Sr$_2$La$_4$Bi$_3$N$_2$ (I4/mmm, No. 139) | r2SCAN+rVV10 | formation energy per atom: -1.30 eV/atom
C$_{18}$H$_{14}$N$_2$O$_4$ (P-1, No. 2) | r2SCAN+rVV10 | formation energy per atom: -0.22 eV/atom
Rb$_2$PaSnTe$_4$ (P2/m, No. 10) | r2SCAN+rVV10 | formation energy per atom: -1.00 eV/atom
Np$_2$H$_2$BrCl$_3$ (Pm, No. 6) | r2SCAN+rVV10 | formation energy per atom: -1.81 eV/atom
Ca3Y3AgTe8 (R-3m) | r2SCAN+rVV10 | formation energy per atom: -1.52 eV/atom
Y$_2$MgAu$_4$Al$_3$ (P-4m2, No. 115) | r2SCAN | formation energy per atom: -0.74 eV/atom
Ag$_3$(PF$_6$)Br$_2$ (C2/m, No. 12) | r2SCAN | formation energy per atom: -1.79 eV/atom
FePd$_2$Au (P4/mmm, No. 123) | r2SCAN | formation energy per atom: -0.16 eV/atom
La$_4$Rh$_2$Sn (Cc, No. 9) | r2SCAN | formation energy per atom: -0.75 eV/atom
Rh$_2$Cu$_3$Zn$_3$ (Pmmm, No. 47) | r2SCAN | formation energy per atom: -0.29 eV/atom
SrWNiP$_2$ (I-4m2, No. 119) | r2SCAN | formation energy per atom: -0.74 eV/atom
KBaCoH$_6$ (F-43m, No. 216) | r2SCAN | formation energy per atom: -0.47 eV/atom
La2Ag4Ga3Sn (P-4m2) | r2SCAN | formation energy per atom: -0.42 eV/atom
Sr$_4$Fe$_3$WO$_{12}$ (P4/mmm, No. 123) | r2SCAN+U | formation energy per atom: -2.51 eV/atom
KLiSb$_2$Se$_4$ (Cmcm, No. 63) | r2SCAN+rVV10 | formation energy per atom: -0.73 eV/atom
La$_2$CoPt$_3$As$_4$ (P-4m2, No. 115) | r2SCAN | formation energy per atom: -0.97 eV/atom
Sr$_{10}$Si$_{10}$O (Immm, No. 71) | r2SCAN | formation energy per atom: -0.77 eV/atom
SrB$_2$O$_4$ (Pbcn, No. 60) | r2SCAN | formation energy per atom: -2.92 eV/atom
CaLaSi$_2$ (Pmc2$_1$, No. 26) | r2SCAN | formation energy per atom: -0.69 eV/atom
WFe$_{22}$B$_6$ (F-43m, No. 216) | r2SCAN | formation energy per atom: -0.12 eV/atom
TiMnRhPt (F-43m) | r2SCAN | formation energy per atom: -0.76 eV/atom
Ba$_2$Pd$_5$Si$_4$ (Cmce, No. 64) | r2SCAN | formation energy per atom: -0.76 eV/atom
Zr$_4$PdAs (P4/mcc, No. 124) | r2SCAN | formation energy per atom: -0.71 eV/atom
Ni$_2$Ge (P-3m1, No. 164) | r2SCAN | formation energy per atom: -0.15 eV/atom [measured: Ni2Ge (Pnma): formation enthalpy = -26.3 kcal/mol (298 K)]